crystal	space group	system	theory	remark	result
diamond cubic silicon	-	zinc–nickel defect pair (Zn(Si)–Ni(i)), charge -1, spin 1/2, about Cs symmetry	HSE06	-	total net spin on nickel atoms 0.39 electrons; total net spin on silicon atoms 0.52 electrons; total net spin on zinc atoms 0.09 electrons
bare Ag(111) surface	-	ordered monolayer of the sulfonic acid C8H18O3S (R-SO3H → RSO3* + ½ H2, R = octyl), 3.47 molecules per nm², 1 per cell	BEEF-vdW on rev-vdW-DF2 geometries	this kind of calculation missed its lab check; such changes were mostly too negative	Φ_coated − Φ_uncoated -0.62 eV
zinc-blende gallium(III) arsenide	F-43m, no. 216	arsenic–zinc defect pair (As(Ga)–Zn(Ga)), in its lowest form at each charge	DD-r²SCAN	-	V_rel (q = 0) 6.4 Å3; formation energy sensitivity to equibiaxial tensile strain in the (001) plane for the defect with charge 0, ∂E_form/∂ε -34 meV/%; rate of change of the formation energy with uniaxial-stress tensile strain along [110], q = 0, lowest value over orientations -25 meV/%; strain sensitivity of the defect formation energy under [110] uniaxial tensile stress, signed maximum over orientations (q = 0) -8 meV/%
Dy2O3	Ia-3	Ir on Dy's site, on the 8a site with 6 O neighbours at a mean 2.28 Å	DD-RSH-CAM	this charge state isn't settled	d_min(Ir–O), q = -4 2.03 Å; Ir dopant offset from the lattice site at q = -4 1.41 Å
a-InGaZnO (In:Ga:Zn = 1:2:1)	-	O atom (bonded to 2 In and 2 Ga; 3.63 Å from the defect) at an O vacancy (charge 0; the missing O was bonded to 2 In, 1 Ga and 1 Zn; nearest metals Zn at 1.7 Å, In at 2.1 Å, In at 2.1 Å, Ga at 2.5 Å and In at 3.3 Å)	r2SCAN	not checked against measurements; a learned potential made the glass; with the core hole its sign may differ	initial-state chemical shift of the O 1s binding energy from its mean in the defect-free film 0.15 eV; O 1s binding energy shift in the initial-state approximation, relative to the same atom without the defect 0.03 eV
4H-SiC	P63mc	Mg on Si's site next to S on C's site, 4H polytype, charge +1, spin 1/2, on the quasi-cubic site of C and the quasi-cubic site of Si, about C1 symmetry, nucleus: Mg with 4 C at 2.02 to 2.57 Å and 1 S at 2.36 Å, part of the defect, 2.1 Å from the atom with the most spin	r²SCAN on HSE06 geometries	-	C_Q(²⁵Mg) -19.1 MHz; integrated spin magnetization in the atom's Voronoi volume 0.048 electrons
(Zn, Ge)-codoped AlN in the rocksalt structure (25% and 25% of cation sites, respectively)	-	stress-free, one quasi-random Al24Zn12Ge12N48 cell	r2SCAN	the same calculation in r2SCAN+rVV10 missed its lab check	energy relative to the wurtzite-type (B4) structure 603.0 meV per formula unit
(110) RuAl with 9.0 F nm⁻² on its terrace	-	etch step *RuF4 + *F → RuF5(g) (the Ru is an adatom, and takes F from the terrace), 1.00 nm² cell	RPBE//r²SCAN+rVV10	not checked against measurements; includes a rearrangement of the surface; its electronic state is in doubt; other bonds change too; r2SCAN+rVV10's magnetism here may be an artefact	E_a from the initial state of the path 0.53 eV; reverse barrier from the adsorbed products 0.00 eV
SiHCl2 adsorbed on the N(CH3)2-precovered Si-terminated TaSi2(10-12) surface (3.9 N(CH3)2/nm²)	-	1.53 nm² cell	optB88-vdW//rev-vdW-DF2	the same calculation in rev-vdW-DF2 missed its lab check on clean surfaces; the layer rearranges into a higher form than its reference, and a lower one may exist; an adsorbed state may be short-lived	E_ads − E_ads(clean surface), positive if weaker 0.67 eV
amorphous In-Ga-Zn oxide (In:Ga:Zn = 1:1:2)	-	O vacancy holding one H (charge 0; as H on metal; the missing O was bonded to 1 In, 1 Ga and 1 Zn; nearest metals In at 2.0 Å, Zn at 2.2 Å, Ga at 2.4 Å, Zn at 3.1 Å and Zn at 3.2 Å)	LAK on r²SCAN geometries	not checked against measurements; a learned potential made the glass; it may ionize in a larger cell; this form is never the stable one in HSE06	square root of the second central moment of the full EPR spectrum due to In, Ga and H hyperfine interactions 222.3 mT; standard deviation σ of the entire In, Ga and H hyperfine pattern in ESR after removing the nucleus with the largest contribution 151.7 mT; fractional spin participation ratio in a supercell of approximately 160 atoms 0.032
pristine monoclinic HfO2(-111)	-	F atom (in C4F5; bonded to C; F-C 1.38 Å; one of 2 alike) of reacted hexafluorobutadiene (split into C4F5 (on Hf and O) and F (on Hf)), coverage 0.76 per nm²	r²SCAN ΔSCF on r²SCAN+rVV10 geometries	not checked against measurements; other products may be lower	F 1s chemical shift referenced to F bonded to C in gas-phase C4F6 (F–C 1.31 Å) -2.73 eV; initial-state part of the F 1s shift (relative to F bonded to C in gaseous C4F6, F-C 1.31 Å) -1.37 eV; final-state (screening) part of the F 1s shift (relative to F bonded to C in gaseous C4F6, F-C 1.31 Å) -1.36 eV
reaction Mo((CH3)3CN)2(N(CH3)2)2* → Mo((CH3)3CN)2(N(CH3)2)* + N(CH3)2* on Si-terminated tetragonal MoSi2(112) precovered with 4.8 Cl per nm²	-	1.65 nm² cell	RPBE//rev-vdW-DF2	the surface itself rearranges; the layer rearranges into a higher form than its reference, and a lower one may exist; any barrier to entering the layer is left out	transition-state energy referenced to the vapour-phase reactant 4.22 eV
titanium diboride (TiB2)	P6/mmm, no. 191	interstitial fluorine diffusion	r²SCAN+rVV10 on rescaled r²SCAN geometries	not checked against measurements	migration energy for three-dimensional diffusion excluding zero-point energy 2.41 eV; migration energy E_m for three-dimensional diffusion including r2SCAN ZPE 2.38 eV
elementary step CHCHCC(O)CH2CH2CC* + O* → CCHCC(O)CH2CH2CC* + OH* on Ir(100)	-	-	rev-vdW-DF2	not checked against measurements	reaction energy at infinite separation of the adsorbed species 0.33 eV
a free-standing (10-10) film of 6 cation layers cut from wurtzite (P63mc) AlN	-	3×2 cell, bare, doped with 1 Sc for Al per 92 Å² cell, dopants in the second cation layer	r²SCAN+rVV10	this method missed its lab check	segregation energy from the film center, negative if favorable -0.143 eV per Sc
BPSG oxide with atomic ratios B/Si = 3/14 and P/Si = 2/14 (simulation cell Si28B6P4O75)	-	reaction P-O + HBr → P-Br + H-O of one molecule with one P-O bond, at one 1.56 Å bond picked as typical, with the attacked P bonded to 4 O, and the leaving O to 1 P and 1 Si at an angle of 143° to the bond	rev-vdW-DF2 on r²SCAN+rVV10 geometries	the same calculation in r2SCAN+rVV10 missed its lab check on reaction energies; the glass is a bond-switching model; other bonds change too; includes a lasting rearrangement of the glass	reaction energy ΔE referenced to the isolated molecule and the bare glass, negative if favorable 1.09 eV